Calculations on a sheet of Ga$_2$TeSe (strained -0.5% along both in-plane axes) with hybrid DFT (HSE06) (remark: doubtful) yield an E$_{vac}$ − E$_{CBM}$ of 3.98 eV. With DFT-PBE, we obtain for a sheet of Sc$_2$SeTe$_2$ an E$_{vac}$ − E$_{CBM}$ of 4.91 eV. Calculations on a sheet of TiSnS$_4$ with rSCAN yield an E$_{vac}$ − E$_{CBM}$ of 6.48 eV. Calculations on a sheet of MoS$_2$ (uniaxially strained in-plane by +0.8%, normal to a shortest lattice vector) with DFT-PBE yield an E$_{vac}$ − E$_{CBM}$ of 4.35 eV. With PBE0@PBE, we obtain for a sheet of Ge$_2$CO$_2$ an E$_{vac}$ − E$_{CBM}$ of 4.94 eV. Calculations on a sheet of CdAs2SnS6 with DFT-PBEsol yield an E$_{vac}$ − E$_{CBM}$ of 4.67 eV. With optB88-vdW, we obtain for a sheet of Bi$_2$InSbTe$_6$ (strained +1% along both in-plane axes) (remark: doubtful) an E$_{vac}$ − E$_{CBM}$ of 4.70 eV. With DFT (LDA), we obtain for a sheet of SnPtSe$_4$ (strained -1% along both in-plane axes) an E$_{vac}$ − E$_{CBM}$ of 4.87 eV. With rSCAN, we obtain for a sheet of NbS2Cl2 an E$_{vac}$ − E$_{CBM}$ of 4.05 eV. With DFT (r2SCAN), we obtain for a sheet of WMoS2Se2 an E$_{vac}$ − E$_{CBM}$ of 3.77 eV. With r²SCAN+D3(BJ), we obtain for a sheet of In$_6$Se$_5$S (uniaxially strained by -1% along a shortest lattice vector) an E$_{vac}$ − E$_{CBM}$ of 4.20 eV. Calculations on a 2D sheet of MgCdCl4 (εyy = +2%, other strain components zero, y in-plane and ⊥ shortest lattice vector) with HSE06@PBE yield an E$_{vac}$ − E$_{CBM}$ of 3.16 eV. Calculations on a sheet of GeSb$_2$Se$_4$ with DFT (LDA) (remark: doubtful) yield an E$_{vac}$ − E$_{CBM}$ of 4.80 eV. With revPBE+D3(BJ), we obtain for a sheet of GeC (uniaxially strained by +0.8% along a shortest lattice vector) an E$_{vac}$ − E$_{CBM}$ of 2.58 eV. Calculations on a 2D sheet of TiZrPtS6 (with the lattice vectors of HfZrTiS6) with HSE03 yield an E$_{vac}$ − E$_{CBM}$ of 5.12 eV. With PBE0@PBE, we obtain for a sheet of Mo$_2$SSe$_3$ (strained -1.5% along both in-plane axes) (remark: doubtful) an E$_{vac}$ − E$_{CBM}$ of 3.27 eV.